Compound	Symmetry	Method	Result	measured
ordered Sc2Se2.5S0.5	C2/m	GW (G0W0 from HSE06)	calculated min. direct gap 1.26 eV; quasi-particle pole strength at the valence band top 0.78; Z_CBM 0.77	-
Ba3UO6	P21/c	r2SCAN	convex hull distance ΔE_hull 0.0 meV atom⁻¹; cohesive energy 6.15 eV atom⁻¹; mass density 6.68 g/cm³; formation energy per atom including spin-orbit coupling -3.318 eV atom⁻¹	Ba3UO6 (phase not stated): formation enthalpy -3210.4 kJ/mol (298.15 K, solution calorimetry)
CuNb3O8	P21/c	r2SCAN	average Cu Bader charge 0.98 e; average Nb Bader charge 2.83 e; average O Bader charge -1.19 e	-
ScRu2Bi	Fm-3m	r2SCAN	⟨V_Bader⟩(Sc) 9.9 Å³; ⟨V_Bader⟩(Ru) 19.1 Å³; ⟨V_Bader⟩(Bi) 19.5 Å³	-
Zr5Co4Zn	P4/mmm	r2SCAN	plasma frequency 2.67 eV; Fermi velocity vF (rms) 3.39 ×10⁵ m/s; interconnect figure of merit ρλ 26.6 ×10⁻¹⁶ Ω m²; smallest intraband plasma frequency 1.20 eV; ħω_p (max) 3.15 eV; ρλ along the most favorable axis 19.4 ×10⁻¹⁶ Ω m²	-
TiNb4Zn	P4/mmm	r2SCAN	ratio of absorption cross-section to particle volume for a small sphere suspended in water at wavelengths of 400 to 700 nm 13 μm²/μm³; ratio of absorption cross-section to particle volume for a small sphere suspended in water at wavelengths of 700 to 1350 nm 3.7 μm²/μm³	-
Ba2MgGa2	C2/m	r2SCAN	interband part of Im ε(ω) at a photon energy of 3 eV 11; interband part of Im ε(ω) at a photon energy of 5 eV 4.4	-
Sr2MgIr4Sn3	P-4m2	r2SCAN	real part ε1 of the complex permittivity for 633 nm light -1.9; absorptive part ε2 of the complex permittivity for 633 nm light 19	-